Relaxed structures from a DFT study of interstitial H at the 90° Shockley partial in Ge (Fd-3m)

They can include metastable forms and reference structures, such as a clean host or a free molecule. Learned potentials proposed many of the starting structures, and made any amorphous part.

The defect in the dipole's cell (Ge576H, charge +1), relaxed in r2SCAN:
577
Lattice="19.6666 -19.7399 -0.006 21.9507 19.7399 -0.0039 0 0 16.0607" pbc="T T T"
Ge 17.187 -13.556 0.048
Ge 24.105 -13.557 0.039
Ge 19.499 -12.735 0.037
Ge 26.372 -12.689 0.028
Ge 12.457 -10.277 0.035
Ge 19.464 -10.273 -0.006
Ge 14.797 -9.446 -0.001
Ge 32.081 6.059 0.042
Ge 34.414 6.959 0.048
Ge 27.414 9.463 -0.001
Ge 22.744 10.287 -0.006
Ge 29.753 10.295 0.032
Ge 15.843 12.694 0.029
Ge 22.713 12.748 0.038
Ge 18.108 13.567 0.039
Ge 25.024 13.571 0.048
Ge 21.937 -16.853 0.1
Ge 17.291 -16.017 0.092
Ge 7.8 -6.941 0.056
Ge 10.131 -6.038 0.051
Ge 10.119 -3.515 0.072
Ge 33.214 -3.066 0.088
Ge 5.276 -2.867 0.115
Ge 36.935 2.88 0.105
Ge 9.038 3.03 0.116
Ge 32.101 3.536 0.06
Ge 4.54 3.73 0.101
Ge 18.009 16.019 0.093
Ge 24.92 16.031 0.094
Ge 20.277 16.867 0.101
Ge 39.627 -0.413 0.192
Ge 2.584 0.426 0.201
Ge 4.939 -0.407 0.268
Ge 37.27 0.419 0.253
Ge 32.858 -0.671 0.447
Ge 9.484 0.652 0.549
Ge 30.481 -0.817 1.156
Ge 11.86 0.668 1.492
Ge 16.443 -0.414 1.763
Ge 23.39 -0.406 1.825
Ge 18.802 0.415 1.826
Ge 25.747 0.442 1.752
Ge 29.776 -10.226 1.935
Ge 32.092 -7.095 1.929
Ge 25.23 -6.985 1.939
Ge 20.664 -6.163 1.942
Ge 27.533 -6.179 1.916
Ge 20.771 -3.701 1.9
Ge 27.583 -3.735 1.871
Ge 13.728 -3.627 1.899
Ge 29.917 -3.085 1.872
Ge 16.131 -2.863 1.892
Ge 23.105 -2.859 1.887
Ge 19.095 2.867 1.889
Ge 26.063 2.887 1.895
Ge 12.305 3.049 1.863
Ge 28.465 3.645 1.895
Ge 21.427 3.713 1.9
Ge 14.618 3.754 1.877
Ge 14.678 6.193 1.918
Ge 21.54 6.174 1.942
Ge 16.978 6.996 1.941
Ge 10.12 7.1 1.936
Ge 12.433 10.231 1.94
Ge 22.958 -12.729 2.04
Ge 15.971 -10.27 2.011
Ge 22.919 -10.273 1.994
Ge 18.302 -9.453 1.996
Ge 11.29 -9.418 2.044
Ge 25.211 -9.431 1.981
Ge 18.333 -6.988 1.952
Ge 11.304 -6.908 2.046
Ge 34.366 -6.26 2.04
Ge 13.663 -6.112 1.959
Ge 28.547 6.133 1.958
Ge 7.849 6.257 2.047
Ge 30.908 6.926 2.04
Ge 23.869 7.003 1.953
Ge 17.002 9.44 1.983
Ge 30.921 9.437 2.041
Ge 23.907 9.468 1.996
Ge 19.291 10.285 1.995
Ge 26.236 10.286 2.01
Ge 19.256 12.741 2.041
Ge 26.213 12.758 2.05
Ge 18.482 -16.845 2.107
Ge 20.773 -16.015 2.099
Ge 13.671 -13.582 2.067
Ge 20.664 -13.559 2.051
Ge 15.998 -12.743 2.05
Ge 6.587 -6.142 2.069
Ge 34.316 -3.831 2.107
Ge 6.507 -3.667 2.109
Ge 36.531 -2.889 2.108
Ge 8.826 -2.766 2.12
Ge 33.378 2.783 2.107
Ge 5.687 2.897 2.119
Ge 35.703 3.682 2.1
Ge 7.909 3.826 2.111
Ge 21.548 13.572 2.052
Ge 21.441 16.029 2.1
Ge 23.731 16.86 2.109
Ge 1.472 -0.416 2.202
Ge 40.741 0.431 2.192
Ge 36.16 -0.438 2.287
Ge 6.048 0.446 2.3
Ge 8.429 -0.323 2.486
H 30.085 0.147 2.51
Ge 33.772 0.338 2.451
Ge 12.926 -0.311 3.574
Ge 15.324 0.425 3.746
Ge 19.92 -0.419 3.839
Ge 26.776 -0.427 3.771
Ge 22.272 0.432 3.84
Ge 28.63 -9.445 3.945
Ge 28.63 -7.025 3.928
Ge 30.948 -6.332 3.925
Ge 24.113 -6.151 3.943
Ge 30.972 -3.929 3.916
Ge 17.28 -3.698 3.906
Ge 24.208 -3.693 3.901
Ge 19.64 -2.873 3.903
Ge 26.53 -2.881 3.884
Ge 12.558 -2.76 3.898
Ge 29.09 0.457 3.906
Ge 15.667 2.871 3.876
Ge 22.557 2.886 3.904
Ge 29.632 2.875 3.942
Ge 17.985 3.697 3.9
Ge 24.914 3.718 3.91
Ge 11.256 3.932 3.896
Ge 18.091 6.155 3.944
Ge 11.261 6.334 3.932
Ge 13.577 7.033 3.93
Ge 13.581 9.451 3.95
Ge 26.372 -12.689 4.043
Ge 19.463 -10.274 4.009
Ge 26.339 -10.255 3.993
Ge 14.796 -9.446 4.014
Ge 21.774 -9.447 3.996
Ge 14.824 -6.962 3.971
Ge 21.802 -6.988 3.955
Ge 17.178 -6.164 3.955
Ge 25.025 6.183 3.956
Ge 20.4 6.997 3.955
Ge 27.379 6.981 3.971
Ge 20.434 9.457 3.997
Ge 27.413 9.465 4.012
Ge 15.872 10.259 3.996
Ge 22.744 10.287 4.009
Ge 29.753 10.295 4.048
Ge 15.843 12.692 4.048
Ge 21.937 -16.854 4.115
Ge 17.292 -16.017 4.106
Ge 17.186 -13.556 4.064
Ge 24.105 -13.557 4.054
Ge 19.498 -12.735 4.052
Ge 12.456 -10.276 4.051
Ge 7.8 -6.941 4.071
Ge 10.132 -6.038 4.066
Ge 10.119 -3.515 4.087
Ge 33.186 -3.018 4.123
Ge 5.276 -2.867 4.13
Ge 36.935 2.88 4.121
Ge 9.038 3.03 4.131
Ge 32.103 3.538 4.093
Ge 4.54 3.73 4.116
Ge 32.078 6.062 4.063
Ge 34.413 6.96 4.066
Ge 22.713 12.748 4.053
Ge 18.107 13.567 4.055
Ge 25.024 13.571 4.063
Ge 18.01 16.02 4.112
Ge 24.921 16.031 4.108
Ge 20.277 16.867 4.116
Ge 39.625 -0.412 4.203
Ge 2.584 0.425 4.216
Ge 4.939 -0.407 4.283
Ge 37.269 0.42 4.269
Ge 32.723 -0.639 4.533
Ge 9.485 0.652 4.564
Ge 11.86 0.668 5.507
Ge 30.378 -0.682 5.57
Ge 16.443 -0.414 5.778
Ge 18.802 0.415 5.842
Ge 25.714 0.442 5.818
Ge 32.092 -7.094 5.946
Ge 27.527 -6.193 5.933
Ge 27.579 -3.753 5.902
Ge 20.769 -3.701 5.916
Ge 13.728 -3.627 5.914
Ge 29.893 -3.06 5.889
Ge 16.131 -2.863 5.907
Ge 23.101 -2.859 5.907
Ge 23.366 -0.404 5.853
Ge 19.095 2.866 5.904
Ge 26.055 2.89 5.918
Ge 12.305 3.049 5.878
Ge 21.426 3.712 5.917
Ge 14.618 3.754 5.892
Ge 14.678 6.192 5.933
Ge 15.972 -10.269 6.026
Ge 22.916 -10.276 6.009
Ge 29.776 -10.225 5.95
Ge 18.302 -9.453 6.011
Ge 25.208 -9.436 5.996
Ge 18.333 -6.988 5.968
Ge 25.225 -6.991 5.956
Ge 20.663 -6.163 5.958
Ge 13.663 -6.112 5.974
Ge 28.448 3.685 5.961
Ge 21.54 6.174 5.957
Ge 28.537 6.162 5.988
Ge 16.979 6.995 5.957
Ge 23.869 7.003 5.97
Ge 10.12 7.1 5.951
Ge 17.002 9.44 5.999
Ge 23.907 9.468 6.012
Ge 12.434 10.231 5.955
Ge 19.292 10.285 6.01
Ge 26.236 10.286 6.026
Ge 18.481 -16.846 6.122
Ge 20.772 -16.017 6.113
Ge 13.673 -13.581 6.083
Ge 20.663 -13.56 6.066
Ge 15.999 -12.742 6.065
Ge 22.956 -12.731 6.056
Ge 11.29 -9.417 6.06
Ge 11.304 -6.907 6.061
Ge 34.363 -6.251 6.052
Ge 6.588 -6.142 6.084
Ge 34.309 -3.819 6.119
Ge 6.508 -3.667 6.123
Ge 36.529 -2.886 6.124
Ge 8.826 -2.766 6.134
Ge 33.389 2.782 6.136
Ge 5.687 2.897 6.134
Ge 35.708 3.684 6.116
Ge 7.909 3.826 6.126
Ge 7.849 6.257 6.062
Ge 30.905 6.93 6.061
Ge 30.92 9.44 6.058
Ge 19.256 12.74 6.056
Ge 26.213 12.758 6.064
Ge 21.548 13.573 6.066
Ge 21.441 16.029 6.115
Ge 23.731 16.86 6.124
Ge 1.471 -0.416 6.216
Ge 40.739 0.43 6.205
Ge 36.162 -0.436 6.3
Ge 6.05 0.446 6.314
Ge 8.429 -0.324 6.501
Ge 33.78 0.337 6.474
Ge 12.925 -0.31 7.59
Ge 29.265 0.331 7.616
Ge 26.868 -0.417 7.772
Ge 15.324 0.425 7.761
Ge 28.632 -7.029 7.945
Ge 30.948 -6.332 7.942
Ge 30.957 -3.932 7.915
Ge 17.279 -3.698 7.922
Ge 24.213 -3.689 7.918
Ge 19.638 -2.874 7.92
Ge 26.53 -2.862 7.897
Ge 12.558 -2.76 7.913
Ge 19.913 -0.419 7.859
Ge 22.26 0.434 7.867
Ge 29.65 2.781 7.924
Ge 15.667 2.87 7.891
Ge 22.554 2.887 7.923
Ge 17.985 3.696 7.916
Ge 24.91 3.719 7.933
Ge 11.256 3.932 7.911
Ge 11.261 6.334 7.947
Ge 13.577 7.033 7.945
Ge 19.463 -10.273 8.024
Ge 26.339 -10.256 8.008
Ge 14.796 -9.446 8.029
Ge 21.774 -9.446 8.012
Ge 28.629 -9.447 7.961
Ge 14.824 -6.962 7.987
Ge 21.803 -6.986 7.97
Ge 17.178 -6.164 7.97
Ge 24.114 -6.148 7.959
Ge 18.091 6.154 7.958
Ge 25.023 6.185 7.975
Ge 20.4 6.996 7.97
Ge 27.373 6.993 8
Ge 13.581 9.452 7.964
Ge 20.435 9.456 8.012
Ge 27.411 9.474 8.034
Ge 15.871 10.262 8.009
Ge 22.745 10.287 8.024
Ge 21.937 -16.854 8.129
Ge 17.293 -16.016 8.121
Ge 17.187 -13.556 8.079
Ge 24.105 -13.558 8.07
Ge 19.499 -12.735 8.068
Ge 26.372 -12.69 8.058
Ge 12.456 -10.277 8.066
Ge 7.8 -6.939 8.087
Ge 10.132 -6.037 8.081
Ge 10.119 -3.515 8.103
Ge 33.174 -3.021 8.134
Ge 5.277 -2.867 8.145
Ge 36.938 2.88 8.136
Ge 9.038 3.03 8.146
Ge 32.092 3.536 8.1
Ge 4.54 3.73 8.13
Ge 32.079 6.058 8.079
Ge 34.412 6.959 8.081
Ge 29.753 10.297 8.065
Ge 15.841 12.696 8.059
Ge 22.714 12.748 8.067
Ge 18.107 13.567 8.069
Ge 25.025 13.57 8.078
Ge 18.01 16.02 8.125
Ge 24.922 16.031 8.123
Ge 20.278 16.867 8.131
Ge 39.627 -0.413 8.219
Ge 2.586 0.425 8.229
Ge 4.941 -0.407 8.297
Ge 37.272 0.42 8.283
Ge 32.726 -0.641 8.554
Ge 9.484 0.652 8.579
Ge 30.356 -0.661 9.523
Ge 11.86 0.668 9.522
Ge 16.44 -0.414 9.796
Ge 25.748 0.43 9.801
Ge 27.529 -6.186 9.946
Ge 20.772 -3.7 9.931
Ge 27.589 -3.746 9.908
Ge 13.728 -3.627 9.929
Ge 29.903 -3.042 9.892
Ge 16.13 -2.863 9.923
Ge 23.104 -2.856 9.921
Ge 23.39 -0.404 9.859
Ge 18.798 0.416 9.861
Ge 19.093 2.867 9.921
Ge 26.07 2.878 9.926
Ge 12.305 3.049 9.894
Ge 28.473 3.648 9.937
Ge 21.424 3.713 9.935
Ge 14.618 3.753 9.907
Ge 14.678 6.192 9.948
Ge 15.972 -10.269 10.041
Ge 22.918 -10.275 10.024
Ge 29.776 -10.227 9.966
Ge 18.302 -9.452 10.026
Ge 25.208 -9.434 10.011
Ge 32.093 -7.096 9.959
Ge 18.334 -6.987 9.983
Ge 25.228 -6.989 9.97
Ge 20.664 -6.162 9.973
Ge 13.663 -6.112 9.99
Ge 28.544 6.133 9.992
Ge 21.539 6.175 9.974
Ge 16.979 6.994 9.97
Ge 23.867 7.005 9.987
Ge 10.12 7.099 9.966
Ge 17.003 9.438 10.01
Ge 23.906 9.469 10.028
Ge 12.434 10.23 9.97
Ge 19.292 10.284 10.024
Ge 26.234 10.29 10.045
Ge 18.484 -16.846 10.137
Ge 20.774 -16.015 10.129
Ge 13.674 -13.581 10.097
Ge 20.664 -13.559 10.081
Ge 15.999 -12.741 10.08
Ge 22.957 -12.73 10.071
Ge 11.29 -9.418 10.075
Ge 11.304 -6.908 10.076
Ge 34.363 -6.251 10.065
Ge 6.588 -6.141 10.1
Ge 34.307 -3.819 10.126
Ge 6.508 -3.667 10.139
Ge 36.528 -2.887 10.136
Ge 33.388 2.782 10.141
Ge 5.686 2.897 10.149
Ge 35.707 3.684 10.129
Ge 7.908 3.825 10.142
Ge 7.849 6.256 10.078
Ge 30.905 6.927 10.073
Ge 30.921 9.437 10.073
Ge 19.258 12.739 10.069
Ge 26.212 12.761 10.082
Ge 21.549 13.572 10.081
Ge 21.444 16.028 10.128
Ge 23.733 16.859 10.138
Ge 8.826 -2.766 10.15
Ge 1.476 -0.417 10.229
Ge 40.747 0.431 10.216
Ge 36.168 -0.435 10.314
Ge 6.048 0.445 10.33
Ge 8.428 -0.323 10.516
Ge 33.787 0.337 10.485
Ge 12.924 -0.31 11.606
Ge 29.271 0.328 11.582
Ge 26.875 -0.415 11.777
Ge 15.322 0.426 11.778
Ge 30.959 -3.928 11.919
Ge 17.28 -3.698 11.937
Ge 24.218 -3.687 11.93
Ge 19.64 -2.872 11.934
Ge 26.537 -2.86 11.905
Ge 12.558 -2.76 11.929
Ge 19.921 -0.418 11.872
Ge 22.273 0.432 11.872
Ge 29.652 2.775 11.929
Ge 15.666 2.871 11.907
Ge 22.561 2.885 11.935
Ge 17.984 3.697 11.932
Ge 24.92 3.714 11.938
Ge 11.256 3.932 11.927
Ge 19.464 -10.272 12.039
Ge 26.339 -10.256 12.023
Ge 14.796 -9.445 12.044
Ge 21.775 -9.445 12.027
Ge 28.629 -9.446 11.975
Ge 14.825 -6.961 12.002
Ge 21.805 -6.985 11.985
Ge 28.632 -7.027 11.957
Ge 30.948 -6.33 11.953
Ge 17.179 -6.164 11.985
Ge 24.115 -6.146 11.972
Ge 18.09 6.156 11.974
Ge 25.027 6.18 11.987
Ge 11.261 6.333 11.962
Ge 13.577 7.032 11.96
Ge 20.399 6.997 11.986
Ge 27.38 6.979 12.003
Ge 13.582 9.45 11.978
Ge 20.434 9.457 12.028
Ge 27.413 9.464 12.045
Ge 15.873 10.257 12.022
Ge 22.744 10.287 12.041
Ge 21.937 -16.854 12.145
Ge 17.296 -16.015 12.136
Ge 17.189 -13.554 12.093
Ge 24.105 -13.558 12.085
Ge 19.5 -12.734 12.083
Ge 26.371 -12.689 12.074
Ge 12.457 -10.277 12.08
Ge 7.8 -6.941 12.102
Ge 10.131 -6.038 12.096
Ge 10.119 -3.515 12.118
Ge 33.178 -3.026 12.146
Ge 36.941 2.882 12.148
Ge 32.092 3.533 12.108
Ge 4.539 3.73 12.146
Ge 32.08 6.056 12.091
Ge 34.412 6.959 12.095
Ge 29.753 10.295 12.079
Ge 15.846 12.688 12.067
Ge 22.713 12.749 12.084
Ge 18.11 13.565 12.082
Ge 25.023 13.572 12.095
Ge 18.015 16.017 12.134
Ge 24.921 16.032 12.14
Ge 20.281 16.866 12.143
Ge 5.276 -2.866 12.161
Ge 39.64 -0.412 12.229
Ge 2.583 0.425 12.246
Ge 9.037 3.03 12.161
Ge 4.939 -0.407 12.314
Ge 37.292 0.424 12.286
Ge 32.732 -0.645 12.554
Ge 9.483 0.652 12.595
Ge 30.353 -0.665 13.491
Ge 11.859 0.668 13.538
Ge 16.443 -0.414 13.81
Ge 25.752 0.431 13.807
Ge 20.773 -3.699 13.945
Ge 27.593 -3.746 13.917
Ge 13.728 -3.627 13.945
Ge 29.907 -3.043 13.9
Ge 16.131 -2.863 13.938
Ge 23.106 -2.856 13.933
Ge 23.393 -0.404 13.871
Ge 18.803 0.415 13.873
Ge 19.095 2.867 13.935
Ge 26.072 2.879 13.938
Ge 12.304 3.049 13.909
Ge 28.474 3.646 13.943
Ge 21.427 3.712 13.946
Ge 14.617 3.754 13.923
Ge 22.918 -10.275 14.039
Ge 29.776 -10.226 13.98
Ge 18.303 -9.452 14.041
Ge 25.209 -9.433 14.026
Ge 32.095 -7.098 13.968
Ge 18.335 -6.987 13.998
Ge 25.229 -6.988 13.984
Ge 20.665 -6.161 13.987
Ge 27.53 -6.186 13.959
Ge 13.663 -6.112 14.005
Ge 28.546 6.132 14.004
Ge 14.678 6.193 13.964
Ge 21.54 6.174 13.988
Ge 16.978 6.996 13.987
Ge 23.87 7.002 13.999
Ge 10.12 7.1 13.982
Ge 17.001 9.441 14.028
Ge 23.907 9.467 14.042
Ge 12.434 10.229 13.984
Ge 19.291 10.285 14.04
Ge 20.772 -16.016 14.145
Ge 13.676 -13.579 14.111
Ge 20.664 -13.56 14.097
Ge 16.001 -12.74 14.095
Ge 22.957 -12.73 14.086
Ge 15.973 -10.268 14.056
Ge 11.29 -9.418 14.089
Ge 11.304 -6.908 14.091
Ge 34.371 -6.265 14.073
Ge 6.587 -6.142 14.115
Ge 34.326 -3.839 14.124
Ge 36.538 -2.89 14.144
Ge 33.394 2.788 14.148
Ge 35.712 3.687 14.142
Ge 7.849 6.257 14.093
Ge 30.906 6.927 14.085
Ge 30.921 9.437 14.087
Ge 26.236 10.284 14.057
Ge 19.256 12.74 14.086
Ge 26.213 12.758 14.096
Ge 21.547 13.573 14.097
Ge 21.441 16.03 14.145
Ge 18.481 -16.846 14.153
Ge 6.507 -3.667 14.155
Ge 8.826 -2.766 14.165
Ge 1.471 -0.416 14.249
Ge 40.74 0.43 14.237
Ge 5.687 2.897 14.165
Ge 7.909 3.826 14.157
Ge 23.731 16.861 14.155
Ge 36.194 -0.435 14.311
Ge 6.048 0.446 14.345
Ge 8.428 -0.324 14.532
Ge 33.831 0.347 14.452
Ge 29.25 0.359 15.529
Ge 12.925 -0.31 15.62
Ge 26.868 -0.418 15.788
Ge 15.323 0.425 15.792
Ge 30.973 -3.938 15.925
Ge 24.215 -3.689 15.944
Ge 19.64 -2.873 15.948
Ge 26.535 -2.863 15.912
Ge 12.558 -2.76 15.944
Ge 19.922 -0.418 15.886
Ge 22.274 0.431 15.884
Ge 29.662 2.789 15.944
Ge 15.667 2.871 15.921
Ge 22.559 2.886 15.95
Ge 17.985 3.697 15.946
Ge 24.918 3.715 15.949
Ge 11.256 3.932 15.942
Ge 26.339 -10.255 16.038
Ge 21.775 -9.446 16.042
Ge 28.63 -9.445 15.991
Ge 14.825 -6.961 16.017
Ge 21.805 -6.986 16
Ge 28.631 -7.025 15.972
Ge 30.951 -6.34 15.966
Ge 17.179 -6.164 16
Ge 24.116 -6.147 15.987
Ge 17.28 -3.698 15.952
Ge 18.091 6.156 15.989
Ge 25.026 6.181 16.001
Ge 11.261 6.334 15.977
Ge 13.577 7.034 15.976
Ge 20.4 6.997 16
Ge 27.38 6.978 16.016
Ge 13.58 9.452 15.995
Ge 20.434 9.457 16.043
Ge 15.871 10.261 16.041
